compound  space group  case  method  remark  result
ferroelectric orthorhombic HfO2  -  Sc_Hf–N_O complex, charge +1, spin 1/2, on the O site with 3 Hf at a mean 2.10 Å, about C1 symmetry, nucleus: Hf with 6 O at 2.04 to 2.21 Å and 1 N at 2.19 Å, 2.19 Å from the atom with the most spin  DD-PBE0 on HSE06 geometries  the electron may be partly the host's own; the isotropic part lacks core polarization  ¹⁷⁷Hf isotropic hyperfine parameter a_iso -15.5 MHz; ¹⁷⁷Hf anisotropic hyperfine parameter b (A∥ = a + 2b) -0.32 MHz
Ta3N5 in non-crystalline form  -  reaction Ta-N + HBr → Ta-Br + H-N of one molecule with one Ta-N bond, after reaction at a representative 2.04 Å Ta–N bond, attacked Ta with 5 N neighbours, leaving N with 4 Ta at 97°, 98°, 140° to the bond  r²SCAN+rVV10  a learned potential made the glass; other bonds change too; the molecule splits at another bond first; the attacked bond doesn't fully break  Bader atomic charge Q of the attacked tantalum centre 2.49 e; net atomic charge of the leaving N from Bader analysis -1.57 e; net Bader charge on the reacting molecule's Br -0.52 e; Bader charge q(H) of the transferred atom 0.40 e
GeH2(SiH3)–SiH3 + H2O (aqueous Ge–Si cleavage, SiGe cluster model)  -  no further explicit solvent waters, etchant at 1 M, direct pathway, no adduct  ωB97M-V/C-PCM//B3LYP-D4  this method missed its lab check; the change with temperature is unreliable; ωB97M-V's barriers for Ge and SiGe are far above those from measured etch rates  log₁₀(k_TST/s⁻¹) per bond (pure H₂O, 80 °C) -20.3; log₁₀(k_TST/s⁻¹) per bond (pure H₂O, 160 °C) -14.8
elementary step CH3OH* → CH3O* + H* on O-covered Mo(110) with 10.7 preadsorbed O atoms per nm²  -  surface cell area 1.12 nm²  harmonic transition-state theory on optB88-vdW//rev-vdW-DF2  the same calculation in rev-vdW-DF2 missed its lab check on clean surfaces' barriers; the layer has a lower arrangement that the search missed; any barrier to entering the layer is left out  log10 of the reactive sticking coefficient at 300 °C, neglecting site blocking by the layer -0.2
Ti(0001) (clean surface)  -  ordered monolayer of the thiol C10H5F17S (R-SH → RS* + ½ H2, R = 1H,1H,2H,2H-perfluorodecyl), coverage 3.37 molecules nm⁻², 1 per surface cell  rev-vdW-DF2  r2SCAN+rVV10's magnetism here may be an artefact; without spin, though the layer may be magnetic  count of tail torsion angles in the gauche state 1 per cell; average number of bonds anchoring the adsorbate to the surface 4 per molecule; average S–Ti bond length (molecule–surface) 2.58 Å
fivefold-coordinated site on the α-AlF3 (01-12) surface  -  ligand transfer F* + AlCl(CH3)2 → Cl* + AlF(CH3)2, which hands Cl to a top Al atom (originally bonded to 5 F), 1.92 nm² surface cell  ωB97M-V//r²SCAN+rVV10  not checked against measurements; the ligand ends on another atom  ΔE_rxn from the most strongly bound state found to the separated products 2.85 eV
bare Ge(100) in the p(2×2) buckled-dimer reconstruction  -  O atom (in C5O5W; bonded to C; 5.1 Å above the adsorbate-free surface's top heavy atom) of reacted W(CO)6 (split into C5O5W (on Ge) and CO (on Ge)), θ = 0.78 nm⁻²  r²SCAN on r²SCAN+rVV10 geometries  other products may be lower; less sure, as electrons probably drifted into a level that the hole pulls down  O Bader charge (core-hole state, incl. hole charge) -0.68 e; adsorbate Bader electron gain in the core-hole state (overstates charge transfer) 0.32
VN  P-6m2  rhodium impurity atoms dissolved, chemical potentials bounded by the elemental phases or spontaneous vacancy formation, competing compounds not considered  RPBE on r²SCAN geometries  not checked against measurements  V-rich equilibrium activation enthalpy of interstitial diffusion, with its most stable site as the zero of energy 8.18 eV; N-rich equilibrium activation enthalpy of interstitial diffusion, with its most stable site as the zero of energy 10.13 eV